First-principles data

r2SCAN ΔSCF on r2SCAN+rVV10 geometries run on amorphous SiO2 with 4.1 OH groups/nm², C atom (in C7H20NSi, which has no bond to the surface; bonded to 2 H, N and C; one of 2 alike) of reacted SiMe3(NEt2) (turned into C7H20NSi (with H from the slab, with no bond to the surface)), surface concentration Γ = 0.69 nm⁻² (remark: not checked against measurements; one small patch, and a learned potential made the glass; the surface is metastable, as it has a lower form; other products may be lower) finished: core-level C 1s binding-energy shift (relative to C bonded to 2 H, N and C in gaseous SiMe3(NEt2)) = 0.93 eV, initial-state part of the C 1s shift (relative to C bonded to 2 H, N and C in gaseous SiMe3(NEt2)) = 1.55 eV, final-state (screening) part of the C 1s shift (relative to C bonded to 2 H, N and C in gaseous SiMe3(NEt2)) = -0.62 eV
PBEsol run on Nb- and N-doped o-ZrO2 (Pca2₁), Nb on 12.5% of cation sites and N on 6.25% of anion sites, fully relaxed Zr28Nb4O60N4 supercell, one special quasi-random structure (remark: not checked against measurements) finished: mean optical permittivity = 6.02